DFT results

β-trisilicon tetranitride [P63/m, no. 176], point defect O_N, charge +1, on the N site with 3 Si at 1.73 Å, atom: Si with 3 N at 1.71 Å and 1 O at 1.80 Å, 1.8 Å from the defect
functional: r2SCAN meta-GGA
ground-state partial charge on silicon from Bader analysis: 3.09 e
shift in the QTAIM atomic charge of Si from its value in the defect-free crystal: 0.01 e

low quartz (silicon dioxide), (As_Si + F_O) complex, defect charge of 0
functional: r2SCAN meta-GGA
mean Bader charge on 2 Si atoms at 3.3 Å from the defect centre: 3.22 e
Bader charge on a single O atom at 3.5 Å from the defect centre: -1.61 e
Bader charge on a single O atom at 3.7 Å from the defect centre: -1.62 e
Bader charge on a single O atom at 3.8 Å from the defect centre: -1.61 e
Bader charge on a single O atom at 3.9 Å from the defect centre: -1.61 e
mean Bader charge on 2 O atoms at 4.0 Å from the defect centre: -1.62 e

bare Cu(111), Si atom (in C3H9Si; bonded to 3 C, and to 2 Cu of the surface) of the adsorbed product of the step SiMe3(NMe2) → SiMe3* + NMe2*, coverage 1.14 per nm²
functional: r2SCAN on r2SCAN+rVV10 geometries
remark: the product may have lower forms
initial-state Bader charge of Si (no core hole): 2.04 e
Si Bader charge (core-hole state, incl. hole charge): 1.15 e
adsorbate's uptake of Bader electrons in response to core ionisation (overstates the charge transfer): 0.89

α-aluminium oxide, (Si_Al + V_O) complex, charge +1, atom: Si with 5 O at 1.80 to 2.02 Å, part of the defect
functional: r2SCAN meta-GGA
ground-state partial charge on silicon from Bader analysis: 1.87 e

4H-SiC [P63mc], B on Si's site next to F on C's site, 4H polytype, charge +2, on the Si site with 4 C at 1.88 to 1.89 Å and the C site with 4 Si at 1.88 to 1.90 Å
functional: r2SCAN meta-GGA
mean Bader charge on 3 Si atoms at 3.8 Å from the defect centre: 2.72 e
mean Bader charge on 2 C atoms at 3.8 Å from the defect centre: -2.73 e
mean Bader charge on 2 C atoms at 4.0 Å from the defect centre: -2.73 e

Si(100)-(2×1) with two H atoms per dimer, one at each end, surface Si atom (bonded to 3 Si, and to Al of the adsorbate; 0.1 Å above the adsorbate-free surface's top heavy atom) beside the adsorbed product of the step Si-H* + AlEt3 → Si-AlEt2* + C2H6, coverage 0.85 × 10¹⁴ cm⁻²
functional: r2SCAN on r2SCAN+rVV10 geometries
remark: the product may have lower forms
initial-state Bader charge of Si (no core hole): -0.44 e
Si Bader charge (core-hole state, incl. hole charge): -1.55 e

OH/H-terminated Si0.5Ge0.5(100) (OH on Si and H on Ge of each dimer, alternating sides along the row), surface Si atom (bonded to O and 2 Ge, and to O of the adsorbate; 0.9 Å below the adsorbate-free surface's top heavy atom) beside reacted O2 (inserted into a surface Si-Si bond), coverage 0.82 × 10¹⁴ cm⁻²
functional: r2SCAN on r2SCAN+rVV10 geometries
remark: one random arrangement of the alloy; other products may be lower
initial-state Bader charge of Si (no core hole): 1.82 e
Si Bader charge (core-hole state, incl. hole charge): 1.35 e

tungsten monocarbide (WC) [P-6m2, no. 187], point defect Si_C
functional: r2SCAN meta-GGA
QTAIM atomic charge q(Si): 0.31 e
local magnetic moment on Si: 0.0 μ_B
V_rel: 9.7 Å³
nearest Si–W separation: 2.32 Å
nearest Si–C separation: 2.85 Å

hydroxylated monoclinic HfO2(-111), with 2.3 terminal OH and 2.3 bridging OH per nm², Si atom (bonded to N and 3 C) of intact adsorbed SiMe3(NMe2), coverage 0.76 per nm²
functional: r2SCAN on r2SCAN+rVV10 geometries
initial-state Bader charge of Si (no core hole): 2.83 e
Si Bader charge (core-hole state, incl. hole charge): 2.00 e
adsorbate's uptake of Bader electrons in response to core ionisation (overstates the charge transfer): 0.11

ditantalum carbide (Ta2C) [P-3m1, no. 164], Si_i migration
functional: r2SCAN meta-GGA
q_Bader(Si) at the transition state: -0.31 e
μ(Si) at the transition state: 0.0 μ_B
relaxation volume ΔV_rel at the transition state: 18.9 Å³
d_min(Si-C) at the TS: 1.90 Å
d_min(Si-Ta) at the TS: 2.35 Å

an extra Si atom in amorphous W4N, relaxed from the largest voids, mean over sites
functional: r2SCAN meta-GGA
remark: a learned potential made the glass
Bader charge of Si at the transition state of the easiest hop: 0.52 e
V_Bader(Si) at the lowest-barrier saddle point: 11.0 Å³
μ(Si) at the saddle point, lowest-barrier hop: 0.0 μ_B
closest-atom distance from Si at the transition state of the lowest-barrier diffusion hop: 1.92 Å

clean Si-Co-Si trilayer-terminated CoSi2(111), Si atom (bonded to 2 Cl, and to Co and Si of the surface) of intact adsorbed SiCl2, coverage 0.91 × 10¹⁴ cm⁻²
functional: r2SCAN on r2SCAN+rVV10 geometries
initial-state Bader charge of Si (no core hole): 1.57 e
Si Bader charge (core-hole state, incl. hole charge): 0.69 e
adsorbate's uptake of Bader electrons in response to core ionisation (overstates the charge transfer): 1.41

clean (010)-oriented NiSi surface (Pnma convention, b shorter than a and c), Si atom (bonded to 2 H and 2 N, and to 2 Ni of the surface) of intact adsorbed SiH2(NMe2)2, coverage 0.89 × 10¹⁴ cm⁻²
functional: r2SCAN on r2SCAN+rVV10 geometries
remark: the thin slab distorts; the surface is metastable, as it has a lower form
initial-state Bader charge of Si (no core hole): 2.41 e
Si Bader charge (core-hole state, incl. hole charge): 1.51 e
adsorbate's uptake of Bader electrons in response to core ionisation (overstates the charge transfer): 0.98

bare (0001)-oriented ruthenium surface, Si atom (in C4H10NSi; bonded to H and N, and to 3 Ru of the surface) of reacted SiH3(NEt2) (split into C4H10NSi (on Ru) and 3 × H (on Ru)), coverage 0.99 × 10¹⁴ cm⁻²
functional: r2SCAN on r2SCAN+rVV10 geometries
remark: other products may be lower
initial-state Bader charge of Si (no core hole): 1.77 e
Si Bader charge (core-hole state, incl. hole charge): 0.83 e
adsorbate's uptake of Bader electrons in response to core ionisation (overstates the charge transfer): 1.52

zircon-type hafnium orthosilicate, (V_Hf + H_i) complex, charge -3, atom: Si with 4 O at 1.58 to 1.66 Å, 2.8 Å from the defect
functional: r2SCAN meta-GGA
ground-state partial charge on silicon from Bader analysis: 3.19 e
shift in the QTAIM atomic charge of Si from its value in the defect-free crystal: 0.00 e

bare C54-phase TiSi2(001), surface Si atom (bonded to 2 Si and 5 Ti; 2.2 Å below the surface's top heavy atom; one of 16 alike)
functional: r2SCAN on r2SCAN+rVV10 geometries
remark: the thin slab distorts; the surface is metastable, as it has a lower form
initial-state Bader charge of Si (no core hole): -0.59 e
Si Bader charge (core-hole state, incl. hole charge): -1.19 e

Si2N2O [Cmc21], O on N's site next to O on N's site, charge -2, atom: Si with 1 O at 1.67 Å and 2 N at 1.78 to 1.82 Å, 1.7 Å from the defect
functional: r2SCAN meta-GGA
remark: the vacancy's electrons may be shared out unevenly
ground-state partial charge on silicon from Bader analysis: 1.92 e
shift in the QTAIM atomic charge of Si from its value in the defect-free crystal: -1.21 e

hafnium disilicide (HfSi2) [Cmcm, no. 63], C49 structure, axes c < a < b
functional: r2SCAN meta-GGA
Bader charge of Si (on the site beside 2 Si and 6 Hf): -0.86 e
Bader charge of Hf (on the site beside 10 Si): 1.41 e